{"compound": "cubic tantalum(III) nitride (TaN)", "space_group": "Fm-3m", "system": "(110)-oriented surface, 15.5 Å slab, a cut that shares one atomic plane's atoms between the two sides, with N outermost on one side and Ta on the other, reconstructed in a cell of 3.11 × 8.79 Å, on the side cut with Ta outermost, for the Ta atom 1.70 Å below the outermost atom", "method": "r²SCAN", "remark": "in r2SCAN the structure is unstable, or nearly so, even before it's strained; may depend on the slab's thickness; r2SCAN probably overstates the clean faces' magnetism; the clean faces are a reconstruction, which may need heat to form; the slab may have begun to change phase, so it may depend on the thickness; the slab has begun to turn into another phase", "partial charge from Bader analysis [e]": 1.00, "nearest Ta–N separation [Å]": 2.04}
{"compound": "cubic magnesium monoxide (MgO)", "space_group": "Fm-3m", "system": "substitutional Ag impurity at the Mg site (AgMg), total magnetic moment 2 μB for q = +1 and 1 μB for q = 0", "method": "DD-r2SCAN", "configuration coordinate displacement ΔQ for the +1/0 transition [amu^½ Å]": 1.36, "largest atomic displacement between the +1 and 0 charge states [Å]": 0.17}
{"compound": "Si(111):F with a single F on every topmost Si atom", "system": "C atom (in C2H6AlCl; bonded to 3 H and Al; one of 2 alike) of reacted AlMe2Cl (turned into C2H6AlClF (with F from the slab, on Si)), coverage 0.87 × 10¹⁴ cm⁻²", "method": "r2SCAN on r2SCAN+rVV10 geometries", "remark": "an idealized termination; other products may be lower", "Q_Bader of C (ground state) [e]": -0.72, "final-state partial charge on C from Bader analysis, including the charge of the core hole [e]": -1.36, "Bader electron gain ΔN of the adsorbate in response to core ionization (overestimates the transferred charge)": 0.10}
{"compound": "clean TiN(100) surface", "system": "surface Ti atom (bonded to 5 N, and to N of the adsorbate; level with the adsorbate-free surface's top heavy atom; one of 2 alike) beside the adsorbed product of the step N2H4 → NHNH2* + H* (N2H4 dissociates at a bond to H), coverage 0.86 × 10¹⁴ cm⁻²", "method": "RPBE ΔSCF on r2SCAN+rVV10 geometries", "remark": "its lab check passed, but had no case like this; the program warned about the relaxation's electronic state; its calibration, in a metal, may not carry over; the product may have lower forms", "Ti 2p3/2 core-level binding energy (CLBE, Fermi-level reference, aligned to one measured peak) [eV]": 454.97}
{"compound": "bare Ir(111) substrate", "system": "ordered monolayer of the alcohol C18H38O (R-OH → RO* + ½ H2, R = octadecyl), grafting density 5.24 molecules/nm², 1 per simulation cell", "method": "rev-vdW-DF2", "remark": "not checked against measurements", "work function of the surface without the monolayer [eV]": 5.79}
{"compound": "amorphous-phase Ga2O3", "system": "12 O atoms (those within 4 Å of the defect) at interstitial H (charge -1; as H on metal; nearest metals Ga at 1.5 Å, Ga at 2.2 Å, Ga at 2.7 Å, Ga at 2.8 Å and Ga at 2.9 Å)", "method": "r²SCAN", "remark": "not checked against measurements; a learned potential made the glass; usually not the lowest form at this charge; without the cell's charged background, about 0.2 eV higher per unit of positive charge", "initial-state ⟨EB(defect) − EB(no defect)⟩ for the O 1s level of the same atoms [eV]": 0.01}
{"compound": "vapor-phase ligand metathesis of ZrF4 with BCl3 giving ZrClF3 and BCl2F", "method": "r2SCAN-D4//ωB97X-D3(BJ)", "remark": "not checked against measurements", "ΔrH(298 K) [kJ mol⁻¹]": -38.3}
{"compound": "m-phase ZrO2 (P21/c) containing silicon at 3.12% and titanium at 3.12% of all cations", "system": "zero external stress, random alloy modelled by one Zr30SiTiO64 SQS", "method": "HSE06 on r2SCAN+rVV10 geometries", "remark": "not checked against measurements; the polar phase is strongly distorted", "ΔE vs. Pca2_1 [meV per formula unit]": -58.5}
{"compound": "amorphous indium-gallium oxide (1:2 In:Ga)", "system": "In atom (bonded to 6 O at 2.05 to 2.36 Å), melt-quench model no. 8, without defects", "method": "HSE06 on r2SCAN geometries", "remark": "such values missed their lab check, which had only other elements; a learned potential made the glass", "C_Q (e²qQ/h) of ¹¹⁵In [MHz]": -368}
{"compound": "amorphous HfO2 on amorphous InGaZn4O7", "system": "Zn atom (bonded to 3 O at 1.99 to 2.06 Å and 1 N at 2.00 Å; bonded to the added N; 7.0 Å into the amorphous InGaZn4O7 from the interface) at N on O's site with added H (charge 0; 6.8 Å into the amorphous InGaZn4O7 from the interface) in a stack", "method": "HSE06 ΔSCF", "remark": "atoms' shifts narrowly missed their lab check; one small model of the interface", "Zn 2p binding energy shift with respect to the same atom without the defect [eV]": -0.05}
{"compound": "zinc blende gallium monoarsenide", "system": "pair made of a substitutional O impurity at the As site and a substitutional Zn impurity at the Ga site (OAs–ZnGa), most stable configuration of each charge state", "method": "DD-r2SCAN", "relaxation volume in charge state 0 [Å³]": -16.8, "dE_f/dε for biaxial strain in the (001) plane, tension positive, q = 0 [meV/%]": 90, "lowest slope of formation energy vs. tensile strain among defect orientations, uniaxial stress along [110], charge 0 [meV/%]": 15, "strain derivative of the defect formation energy for uniaxial stress along [110] (tensile strain positive), charge state 0, maximum over defect orientations [meV/%]": 73}
{"compound": "gas-phase formation of Ge(NH2)4 and H2 from GeH(NH2)3 and NH3 by protonolysis", "method": "CCSD(T)//ωB97X-D3(BJ)", "ΔrH(298 K) [kJ mol⁻¹]": -21.5}
{"compound": "O vacancy near the amorphous La2O3/amorphous HfO2 interface", "system": "4-coordinated site (all La) in amorphous La2O3, 2.3 Å away from interface 1", "method": "HISS", "remark": "one site in one model; shallow levels aren't counted; includes a wider rearrangement of the stack; a lower structure may be missing", "thermodynamically stable charge state with EF at the valence band maximum of amorphous La2O3 [e]": 2, "stable charge state with the Fermi level at the conduction band minimum of a-La2O3 [e]": -2}
{"compound": "reaction Mo(N(CH3)2)4(NH3)* → Mo(N(CH3)2)3(NH3)* + N(CH3)2* on Mo/N-terminated β-Mo2N(001)", "method": "r2SCAN+rVV10//rev-vdW-DF2", "remark": "this method puts whole depositions too far uphill; may include the slab's own magnetism", "reaction energy relative to isolated adsorbed species, without coadsorbate interactions [eV]": -1.06}
{"compound": "anatase TiO2", "space_group": "I41/amd", "system": "Al on Ti's site next to N on O's site, charge +1, spin 1/2, about Cs symmetry, nucleus: Al with 4 O at 1.77 to 1.89 Å and 1 N at 1.88 Å, part of the defect, 1.88 Å from the atom with the most spin", "method": "r2SCAN on HSE06 geometries", "e²qQ/h of ²⁷Al [MHz]": -7.73, "spin density integrated over the atom's Voronoi cell [electrons]": -0.003}
{"compound": "a single Ni adatom on W(110) under 1.5% of biaxial tension", "method": "PBEsol", "remark": "not checked against measurements", "surface migration energy by the hopping mechanism, easiest direction [eV]": 0.501}